Computed values

We ran DFT (r2SCAN) on W3Ta2 (space group I4/mmm, #139) and found that its bulk modulus B is 268 GPa.